First-principles data

Within r²SCAN, Ta5Ga2C3 in R-3m is found to have an atomic volume of 13.5 Å^3/atom. hexagonal Laves phase TaFe2 was studied in r²SCAN, where its magnetic moment equals 1.44 μ_B/atom. Sr8V6O19 in Amm2 was studied in r²SCAN, where its ρ equals 5.20 g cm⁻³, its E_compound − E_competing phases equals 9 meV atom⁻¹ and its atomization energy per atom equals 5.92 eV/atom. Within r2SCAN+rVV10, PbOsO3 in Fd-3m is found to have a magnetic moment of 0.00 μ_B/atom. Mg24Al15SbN32 in P1 was studied in r2SCANh, where its calculated bandgap equals 2.47 eV. Within r²SCAN, TmPaTc2 in Fm-3m is found to have a ρ of 12.73 g cm⁻³, an E_compound − E_competing phases of 64 meV atom⁻¹ and a density of states at the Fermi level of 0.67 per eV per atom. The (10-14) surface plane of ordered Hf0.5Ti0.5N in R-3m was studied in r²SCAN, where its r2SCAN E_ads(H2, molecular) equals -0.14 eV. O_i in ordered MgTe0.5Se0.5 in R3m was studied in the study of a defect (r2SCAN+rVV10, against HSE06's band edges, with one trapped carrier's self-interaction removed), where its defect formation energy (DFE) with EF at the center of the band gap, under defect-favoring growth conditions equals 1.82 eV and its ΔEf of the interstitial (EF at mid-gap, μ of the pure element) equals -2.26 eV. Within r2SCAN+rVV10, CuMnGaS3 in C222_1 is found to have a vertical energy gap from the conduction band edge to the next band up of 0.24 eV, a minimum VB1–VB2 splitting over states near the VBM of 0.02 eV, a hole effective mass in the lightest direction of 1.73 mₑ, a largest principal effective mass of holes of 2.42 mₑ, an energy separation between the VBM and the opposite-spin valence band edge of 0.00 eV and a separation ΔE between the top valence band and the next lower band at the hole band edge of 0.10 eV. ScSbSe3 in R3m was studied in vdW-DF3-opt2, where its ρ equals 5.31 g cm⁻³ and its E_compound − E_competing phases equals 29 meV atom⁻¹. CaCo3O(PO4)3 in P21/m was studied in r2SCAN+U, where its ρ equals 3.69 g cm⁻³ and its E_compound − E_competing phases equals 36 meV atom⁻¹. Within r²SCAN, Rb8Li8Mg7TiO16 in P1 is found to have a highest magnetic moment on any atom of 0.74 Bohr magnetons, a μ0M of 0.00 T and an energy by which FM order is favored over the best competing order of -6 meV per magnetic atom.